Simulation summary

β-diniobium carbide in No. 162; hybrid DFT (HSE06) (remark: doubtful: it includes the strain energy of another functional's geometry); heat of formation: -0.65 eV atom⁻¹; vs measured: Nb2C (cph metal sublattice): formation enthalpy -195 kJ/mol (298 K)
ZrMoS2Te2 in Cm, sheet, 1 layer; r²SCAN+D3(BJ); heat of formation: -0.79 eV atom⁻¹
Ba3OsRu2Rh3P6 in No. 22; hybrid DFT (HSE06); heat of formation: -1.13 eV atom⁻¹
CoPtNi2Al4 in No. 99; DFT (r2SCAN); heat of formation: -0.72 eV atom⁻¹
SrMgAg2Zn2 in No. 164; OFR2 (remark: doubtful: it includes the strain energy of another functional's geometry); heat of formation: -0.22 eV atom⁻¹
Zr4CrZn3 in No. 123; hybrid DFT (HSE06) (remark: doubtful: it includes the strain energy of another functional's geometry); heat of formation: -0.05 eV atom⁻¹
BaAl4O7 in No. 31; DFT (r2SCAN); heat of formation: -3.35 eV atom⁻¹
ScZrP2 in No. 123; OFR2 (remark: doubtful: it includes the strain energy of another functional's geometry); heat of formation: -1.55 eV atom⁻¹
Nb2MnFe2Al in Cmcm; hybrid DFT (HSE06) (remark: doubtful); heat of formation: 0.02 eV atom⁻¹
Mg4La2PtCu in No. 38; PET-OMAD-S (machine-learned potential); heat of formation: -0.39 eV atom⁻¹
In3AlGa2Sb6 in No. 157; DFT (LDA); heat of formation: -0.11 eV atom⁻¹
calcium hexafluorotitanate in No. 225; hybrid DFT (HSE06); heat of formation: -3.84 eV atom⁻¹